Lu2In3N5(001) slab [Immm, no. 71], thickness t = 8.3 Å by PBE => nearest-neighbor distance averaged over all atoms 2.304 Å, vertical distance between the film's topmost and bottommost nuclei 6.634 Å, shortest nearest-neighbor distance 2.235 Å
orthorhombic PdS2, isolated sheet, 1 ML by rev-vdW-DF2 => electron affinity 4.5 eV
GeSiO4 [P-421m], (100) surface, 8.6 Å film by PBEsol => ionisation energy 8.4 eV
K2ClBr [R-3m] by LDA => heat of formation -2.1 eV per atom
tetragonal WO3(100) slab [P4/ncc, no. 130], thickness t = 10.5 Å by PBE (remark: doubtful: it includes the strain energy of another functional's geometry) => γ_surf 0.8 J/m2
2H-CuInO2 [P63/mmc], (11-20) surface, 6.6 Å film by PBEsol => nearest-neighbor distance averaged over all atoms 1.892 Å, vertical distance between the film's topmost and bottommost nuclei 5.024 Å, shortest nearest-neighbor distance 1.812 Å
InP(110) slab, thickness t = 4.2 Å by PET-OMAD-S (machine-learned potential) => γ_surf 0.6 J/m2 [observed: surface energy = 0.86 J/m² (single crystal, (110) face, indentation bend fracture)]
AuBe [P213], (001) surface, 4.7 Å film by PBE+SOC => N(E) within ~0.2 eV of EF 0.389 states/eV per atom